Computed values

Crystal; Space group; Case; Method; Remark; Calculated bandgap energy [eV]; experiment
Cu2CdSnSSe3; Cm, No. 8; -; r2SCAN meta-GGA; doubtful: the gap is so narrow that the bands may be crossed or inverted; 0.07; -
SrNiGe2; R-3m, No. 166; -; HSE06 hybrid DFT; -; 0.00; -
Pd3NiSe8; C2/m, No. 12; sheet, 2 layers thick; r2SCAN-L; -; 0.00; -
CaY2Zn2; P4/mbm, No. 127; -; HISS; -; 0.00; -
ZrRhCuSi2(100) surface; I-4m2, No. 119; 5.6 Å thick layer; SG4; -; 0.00; -
SrMgCuF8; Cm, No. 8; -; HSE06 hybrid DFT; -; 1.61; -
AlGa3S4I4; Cm, No. 8; -; BEEF-vdW; -; 1.10; -
CaNiIn2; Cmcm, No. 63; -; r2SCAN+rVV10; -; 0.00; -
TiVRuSi2; Pmc21; -; vdW-DF-cx; -; 0.00; -
CoCu3Al6(11-20) surface; P3m1, No. 156; 4.1 Å thick layer; DFT (PBEsol); -; 0.00; -
MgTiCuIn; -; (110) film, about 11 Å thick; N12; -; 0.00; -
NiAgF2(11-20) surface; R-3m, No. 166; 8.7 Å thick layer; AM05; -; 0.00; -
wurtzite cadmium selenide(10-10) surface; P63mc, No. 186; 3.7 Å thick layer; HSE06@PBE; -; 2.53; bulk CdSe (P63mc): band gap 1.74 eV (300 K)
TiSiSb; P4/nmm, No. 129; -; r2SCAN+D3(BJ)-ATM; -; 0.00; -
Yb4H4BrCl3; I4mm; -; r2SCAN meta-GGA; -; 0.70; -
Ir3Rh5(110) surface; P4/mmm, No. 123; 5.7 Å thick layer; HSE06 hybrid DFT; -; 0.00; -
SbP5; P21/m, No. 11; -; DFT (PBEsol); -; 0.00; -
HgIn2PbCl4; C2/m; (010) surface, 10.8 Å film; sX-LDA; -; 2.01; -
CaZnPb(10-10) surface; P63mc, No. 186; 12.2 Å thick layer; r2SCAN-L; -; 0.00; -
strontium hexafluorogermanate(110) surface; Fm-3m, No. 225; 8.9 Å thick layer; HISS; -; 7.86; -
Zn2PbTe4; Fmm2, No. 42; -; BEEF-vdW; -; 0.00; -
Sr2ScSbO6; P21/c; (010) surface, 5.7 Å film; DFT (PBEsol); -; 2.51; -
TiTa4Mo5(110) surface; P4/mmm, No. 123; 4.5 Å thick layer; r2SCAN meta-GGA; -; 0.00; -
FeNiB2(010) surface; P21/m, No. 11; 6.0 Å thick layer; r2SCAN meta-GGA; -; 0.00; -
Cd2HgO3(11-20) surface; R-3m, No. 166; 6.8 Å thick layer; HSE06 hybrid DFT; -; 1.83; -
KIrS2(11-20) surface; R-3m, No. 166; 9.3 Å thick layer; HSEsol; -; 1.18; -
Au4InGa2; R-3m; (10-11) surface, 7.3 Å film; DFT (PBEsol); -; 0.00; -
BaCuGe3; -; (100) film, slab thickness of about 9 Å, surface indexed in the ordered cell; optPBE-vdW; -; 0.00; -
titanium dichloride; R3m, No. 160; sheet, 4 layers thick; LDA (VWN); -; 0.74; -
Ag2SnTiS4(110) surface; Pmn21, No. 31; 10.5 Å thick layer; r2SCAN meta-GGA; -; 1.58; -
MoIr(110) surface; P4/mmm, No. 123; 3.9 Å thick layer; r2SCAN+SOC; -; 0.00; bulk MoIr (Pmma): band gap 0 eV (a metal, no gap)
Cd2SeTe; Pmc21; (110) surface, 11.5 Å film; DFT-LDA; -; 1.06; -